According to DFT (r2SCAN), Hf2 N1 Sc1 [#65] has a D_calc of 9.735 g/cc, a mean nearest-neighbor separation of 2.228 angstrom, a cell parameter a of 4.781 angstrom, a unit-cell edge length b of 9.296 angstrom, a unit-cell edge length c of 3.193 angstrom and a mean distance between the hafnium site and the 2 closest atoms of 2.174 angstrom.

At the DFT (PBEsol) level, Al1 C2 Sb1 Zr4 [#187] (remark: without LO-TO splitting) shows a maximum zone-center phonon frequency (no LO-TO splitting) of 571 cm-1.

According to HSE06+D3, As1 S3 Zn1 [#12] (under biaxial strain of +1.5% in the (001) plane) (remark: without LO-TO splitting) has a maximum zone-center phonon frequency (no LO-TO splitting) of 434 cm-1.

At the DFT (LDA) level, lead sulfide [#11] (1.5 GPa) shows a frequency of the lowest Γ-point optical mode (negative values denote imaginary frequencies) of 39.55 cm-1.

According to DFT (r2SCAN), Hf2 Rh9 V1 [#164] has a volume per atom of 14.5 Å³ per atom.

According to hybrid DFT (HSE06), Al1 As3 B2 [#119] (7.5 GPa) has a computed smallest valence-to-conduction band gap at the same k-point of 1.366 eV.

According to DFT (PBEsol), Mg2 O3 S1 Zr1 [#8] has an E_f of -2.54 eV per atom.

At the HSE12s level, Cu1 Pt1 Ti1 [#129] shows an electronic density of states near the Fermi level (within about 0.2 eV) of 0.274 states/eV per atom.

At the r2SCAN+rVV10+SOC level, LaSeCl [Pmmn] shows a volume per atom of 29.3 Å³ per atom.

According to DFT (PBEsol), Au1 Ir1 Mn1 Pt1 [#47] (remark: not the ground state) has a net magnetization of 0.97 μB/atom.

According to DFT (PBEsol), Cs3 In2 La1 S6 [#8] has a Debye temperature derived from elastic moduli of 216.4 K.

According to DFT (PBEsol), Ni1 Pd3 Pt4 Si4 [#121] has an electronic density of states near the Fermi level (within about 0.4 eV) of 0.184 states/eV per atom.

According to r2SCAN+D3(BJ), Mg2 O6 Sb1 Y1 [#148] has an E_f of -2.78 eV per atom.

According to DFT (r2SCAN), Y6Co4NiPd [I4/mmm] (+1.2% uniaxial strain along [100]) has an electronic density of states near the Fermi level (within about 0.4 eV) of 0.461 states/eV per atom, a spin polarization around the Fermi energy of 20.88 %, a largest single-site spin moment (m_max) of 1.369 Bohr magnetons, a strain energy of 1.097 meV atom⁻¹ and a tension-positive uniaxial stress of 1.421 GPa.

According to DFT (PBEsol), Hf1 Ru1 Ti4 [#123] has a bulk resistivity × MFP, basal plane of 7.386 10⁻¹⁶ Ω m², a c-axis resistivity–mean free path product of 19.91 10⁻¹⁶ Ω m², a Poisson's ratio (Voigt–Reuss–Hill average) of 0.302, a longitudinal sound velocity vl (polycrystalline) of 5.300 km/s, a vt (polycrystal) of 2.824 km/s and a Debye temperature derived from elastic moduli of 368.3 K.

At the DD-r2SCANH level, β-barium hexafluorozirconate (under biaxial strain of +1.5% in the (001) plane) shows a computed E_gap of 11.85 eV.